DFT results

GGA-PBEsol predicts that La₂Pt (Pnma, No. 62) has a magnetization M of 0.00 μB/atom.
r²SCAN+rVV10 predicts that Pb₂Ti₃O₈ (C2/m, No. 12) has a magnetization M of 0.00 μB/atom.
r²SCAN+rVV10 gives Zn₂Sn₂SbP₃ (Pmm2, No. 25) a magnetization M of 0.00 μB/atom.
r²SCAN+rVV10 predicts that TlBS₂ (R3̄c, No. 167) has a magnetization M of 0.00 μB/atom.
r²SCAN gives Cu₂Al₂Si₃P₇ (P1, No. 1) a magnetization M of 0.00 μB/atom.
r²SCAN gives AgTe₂ (Pa3̄, No. 205) a magnetization M of 0.00 μB/atom.
r²SCAN predicts that Li₂Au (I4/mcm, No. 140) has a magnetization M of 0.00 μB/atom.
r²SCAN predicts that Th3ZrO8 (I-42m) has a magnetization M of 0.00 μB/atom.
r²SCAN predicts that ReAl (P4/nmm) has a magnetization M of 0.00 μB/atom.
r²SCAN predicts that BaSrNb₂O₆ (Fm3̄m, No. 225) has a magnetization M of 0.00 μB/atom.
r²SCAN gives RuOsB₂ (P6̄m2, No. 187) a magnetization M of 0.00 μB/atom.
rev-vdW-DF2 predicts that ZrIBr (Pnma, No. 62) has a magnetization M of 0.00 μB/atom.
r²SCAN predicts that Cs2InCrBr6 (Fm-3m) has a magnetization M of 0.00 μB/atom.
r²SCAN+rVV10 gives YCu₂Si₂ (I4/mmm, No. 139) a magnetization M of 0.00 μB/atom.
r²SCAN gives TlCu₂Te₂ (I4/mmm, No. 139) a magnetization M of 0.00 μB/atom.
r²SCAN+rVV10 gives Ag₂BiInTe₄ (I4̄2m, No. 121) a magnetization M of 0.00 μB/atom.
r²SCAN predicts that ErGa₄ (Imma, No. 74) (remark: 4f moments left out) has a magnetization M of 0.00 μB/atom.
r²SCAN predicts that MnWN₂ (R3m, No. 160) has a magnetization M of 0.00 μB/atom.
r²SCAN predicts that Sr₄MgRh₆Sb₆ (Im3̄m, No. 229) has a magnetization M of 0.00 μB/atom.
r²SCAN gives LiBe3GaS5 (P1) a magnetization M of 0.00 μB/atom.
rev-vdW-DF2 predicts that Mg₂BeBr₆ (P3̄1m, No. 162) has a magnetization M of 0.00 μB/atom.
r²SCAN gives YScRu₂Rh₂ (Imm2, No. 44) a magnetization M of 0.00 μB/atom.
r²SCAN+rVV10 gives hafnium oxysulfide (P2₁3, No. 198) a magnetization M of 0.00 μB/atom.
r²SCAN+rVV10 gives Rb₃HfBiS₂ (Imm2, No. 44) a magnetization M of 0.00 μB/atom.